Simulation summary

crystal; symmetry; case; functional; remark; result
amorphous In-Ga-Zn oxide (In:Ga:Zn = 5:1:6); -; "Zn atom (bonded to 3 O and 1 H; to 4 O without the defect; 1.72 Å from the defect) at an O vacancy holding two H (charge 0; as two H on metals; the missing O was bonded to 1 In, 1 Ga and 1 Zn; nearest metals Zn at 1.9 Å, Ga at 1.9 Å, In at 2.3 Å, Zn at 3.4 Å and Zn at 3.5 Å)"; HSE06 on r2SCAN geometries; "such values missed their lab check; a learned potential made the glass"; quadrupole coupling C_Q of ⁶⁷Zn -25.5 MHz
cubic strontium titanium trioxide; Pm-3m; Sn_Sr; r2SCAN with HSE06 band edges; -; "zero phonon line (hole capture at charge 0) 1.68 eV; relaxation energy (hole capture at charge 0) 1.06 eV; mean phonon energy (hole capture at charge 0) 39 meV; lower bound on the Huang Rhys factor (hole capture at charge 0) 26.9; classical barrier to nonradiative capture (hole capture at charge 0) 0.09 eV; emission width at 300 K (hole capture at charge 0) 0.60 eV"
substitutional N at a site 2.2 Å below the Ti(0001) surface; -; N displaced from the lattice site after relaxation; r2SCAN+rVV10 on rescaled rev-vdW-DF2 geometries; "the same calculation in rev-vdW-DF2 missed its lab check on pure metals; magnetic, but relaxed without spin; metastable, as a structure with a displaced host atom lies over 1 eV lower"; "substitution energy (N taken from gaseous NH3 minus 3/2 H2, Ti returned to solid Ti) -0.52 eV; segregation energy (from the like site 4.5 Å deep, negative if this site is favored) -0.05 eV"
gaseous PbBr3⁻; -; singlet, anion of: lead tribromide; ωB97X-D3(BJ); -; zero-point energy 0.046 eV
bare Mo(110); -; "reaction SiMe3(OMe) → C4H11OSi* + H* (by C-H scission; SiMe3(OMe) = methoxytrimethylsilane), 1.12 nm² cell, gas at 10 Pa"; transition-state theory on r2SCAN+rVV10; "this method missed its lab check on sticking probabilities; assumes that the H is carried off; with estimated vibrations"; "log10 of the net rate per site in s⁻¹, ignoring competing reactions (150 °C) 4.4; log10 of the net rate per site in s⁻¹, ignoring competing reactions (250 °C) 4.3; log10 of the net rate per site in s⁻¹, ignoring competing reactions (350 °C) 4.0; log10 of the net rate per site in s⁻¹, ignoring competing reactions (450 °C) 3.6"
*AlFI2 → *AlI2 + *F on the Al/Rh-terminated RhAl(110) facet; -; -; harmonic transition-state theory on rev-vdW-DF2; "this method missed its lab check on barriers; a bond is so stretched that an adsorbate may be little more than its pieces; only an estimate, as no saddle converged"; "log10 of the forward rate constant in s⁻¹ (200 °C) -1.9; log10 of the forward rate constant in s⁻¹ (300 °C) 0.6; log10 of the forward rate constant in s⁻¹ (400 °C) 2.4"
gas-phase reaction C6H5NH2 + SiH(OSiH3)3 → H2 + Si(OSiH3)3(NHC6H5); -; "second reactant: a molecular model of a hydride; surface modeled: silica"; ωB97M-V//ωB97X-D3(BJ); -; "Eckart tunneling factor at the highest transition state (100 °C) 1.6; Eckart tunneling factor at the highest transition state (200 °C) 1.3; Eckart tunneling factor at the highest transition state (300 °C) 1.2; Eckart tunneling factor at the highest transition state (400 °C) 1.2"
otherwise clean 2×1-reconstructed Si(001) under an in-plane strain of +3.0%; -; "reaction BH2* → BH* + H* (decomposition of an adsorbed fragment; the group's H moves to a surface Si atom that is three or more bonds from its site, and its B atom bonds to a surface Si atom that is two bonds from its site) at the two atoms of one dimer (Si-BH2 and Si-H), in-plane supercell area 2.51 nm²"; transition-state theory on RPBE//r2SCAN+rVV10; "r2SCAN+rVV10 missed its lab check on barriers; a bare dimer is flat rather than buckled in some state; a spin crossing wasn't calculated; on this stretched face a flat dimer may be lower; the surface rearranged as it relaxed"; "log10 of the rate constant of crossing the barrier in s⁻¹ (400 °C) -2.0; log10 of the rate constant of crossing the barrier in s⁻¹ (600 °C) 1.5; log10 of the rate constant of crossing the barrier in s⁻¹ (800 °C) 3.7; log10 of the rate constant of crossing the barrier in s⁻¹ (1000 °C) 5.3"
AlN(10-10) (clean surface); -; "O atom (in C3H7O; bonded to C, and to Al of the surface) of reacted iPrOH (split into C3H7O (on Al) and H (on N)), surface coverage 1.08 nm⁻²"; r2SCAN on r2SCAN+rVV10 geometries; other products may be lower; "Bader charge of O (ground state) -1.41 e; Bader charge of O (with the core hole, counting its charge) -0.79 e; adsorbate's gain of Bader electrons with the core hole (which overstates the charge transfer) 0.15"
indium gallium zinc oxide; P2/m; N_O-V_Zn associate, ordered-cation model, ground-state structure for each q; DD-r2SCAN; not checked against measurements; "relaxation volume (charge -2, Fermi level at the valence band top) 1.5 Å³; relaxation volume (charge -2, Fermi level at the conduction band bottom) -5.9 Å³"
aqueous conversion of [Hg(NH3)(H2O)5]²⁺ (distorted octahedral, singlet) to [Hg(NH3)(H2O)]²⁺ (linear, singlet); -; atom balance closed with H2O(liq); ωB97M-V/SMD//B3LYP-D4 with no outer waters; not checked against measurements; standard Gibbs energy change at 25 °C 13.2 kJ/mol
rutile tin(IV) oxide; P42/mnm; V_O-V_Sn associate, charge -1, spin 1/2, about C1 symmetry, nucleus: Sn with 6 O at 2.06 to 2.09 Å, 3.58 Å from the atom with the most spin; DD-PBE0 on HSE06 geometries; the isotropic part lacks core polarization; "isotropic ¹¹⁹Sn hyperfine coupling a 22.5 MHz; axial ¹¹⁹Sn hyperfine coupling b (A∥ = a + 2b) -0.83 MHz"
reaction Ir(CH2CHCHCH2)(Cp)* → Ir(cyclo[CCHCHCHCH])(CH2CHCHCH2)* + H* on Ir(111); -; -; harmonic transition-state theory on rev-vdW-DF2; this method missed its lab check on barriers; "log10 of the forward rate constant in s⁻¹ (200 °C) 10.2; log10 of the forward rate constant in s⁻¹ (300 °C) 10.9; log10 of the forward rate constant in s⁻¹ (400 °C) 11.3; log10 of the backward rate constant in s⁻¹ (300 °C, per site at unit coverages) -16.6; log10 of the reaction probability per collision from the gas (300 °C) 0.0"
gas-phase dissociative ionization e⁻ + B(NMe2)2 → B(NMe2)⁺ + NMe2 + 2 e⁻; -; -; r2SCAN-D4//ωB97X-D3(BJ); not checked against measurements; thermochemical threshold energy at 0 K 11.44 eV
α-cristobalite SiO2(101) with 4.9 single silanols per nm²; -; gain peak (mostly the antisymmetric Si-O stretch of O bonded to two Si) in the infrared difference spectrum (after less before, reacting groups only, field normal to the surface, 20 cm-1 line width) of the step O-H* + SiH2I2 → O-SiH2I* + HI, 1.6 nm² cell; r2SCAN+rVV10; "not checked against measurements; the product may have lower forms"; infrared intensity gained (per cell, as that of one line of the same height) 300 km/mol
H/Ge(001)-(2×1); -; "reaction SiH2Cl2(g) + H* → SiH2Cl* + HCl(g) (exchange with a surface group; the two bonds swap partners) at a surface Ge atom, in-plane supercell area 2.56 nm²"; transition-state theory on ωB97M-V//r2SCAN+rVV10; not checked against measurements; "log10 of the rate of crossing the barrier in s⁻¹ (from the gas at 1 Torr, per free site, 300 °C) -11.8; log10 of the rate of crossing the barrier in s⁻¹ (from the gas at 1 Torr, per free site, 400 °C) -9.7; log10 of the rate of crossing the barrier in s⁻¹ (from the gas at 1 Torr, per free site, 500 °C) -8.1; log10 of the rate constant of crossing the barrier in s⁻¹ (from the adsorbed state, 300 °C) -3.6; log10 of the rate constant of crossing the barrier in s⁻¹ (from the adsorbed state, 400 °C) -1.2; log10 of the rate constant of crossing the barrier in s⁻¹ (from the adsorbed state, 500 °C) 0.7"